When Y-doped ZnO (P63mc, 1.39% of Zn sites substituted, 5.9×10²⁰ cm⁻³) (non-SOC calculation, ordered array of neutral impurities, host at its undoped r2SCAN lattice constants) is calculated with LAK on r2SCAN geometries (remark: not checked against measurements), the Fermi level above the conduction band edge (undoped host with as many electrons in jellium) is 0.836 eV.
When the band of the Si-N stretch of NH2 bonded to Si (2 modes per cell) at the reacting site after the step N-H* + HfCl4 → N-HfCl3* + HCl on β-Si3N4(10-10) with NH2 and NH coverages of 4.5 and 4.5 nm⁻² (1.3 nm² surface cell) is calculated with DFT-PBEsol (remark: not checked against measurements; the product may have lower forms; rough, from few k-points), the infrared intensity (per cell, summed over both in-plane directions) is 12 km/mol.
We ran G0W0@ωB97X-D3(BJ)//ωB97X-D3(BJ) on gaseous ScCl2I (name: dichloroiodoscandium) (remark: not checked against measurements) and found that its binding energy of occupied level 7 (counted from the highest, with levels of like energy grouped) is 20.9 eV and its binding energy of occupied level 8 (counted from the highest, with levels of like energy grouped) is 24.5 eV.
We ran DFT-r2SCAN on ZrN [Fm-3m, no. 225] (compressive loading in the [100] direction, uniaxial stress state) (remark: past the first instability in r2SCAN) and found that its transverse strain (along [010], at 14% compressive strain) is 3.2 %, its transverse strain (along [010], at 16% compressive strain) is 3.9 %, its transverse strain (along [010], at 18% compressive strain) is 4.8 %, its transverse strain (along [010], at 20% compressive strain) is 5.8 %, its transverse strain (along [010], at 22% compressive strain) is 7.2 % and its transverse strain (along [010], at 23% compressive strain) is 9.0 %.